DFT results

CaY3 (space group P63/mmc), (10-10) face, 12.6 Å slab
functional: MGGAC
work function φ: 3.25 eV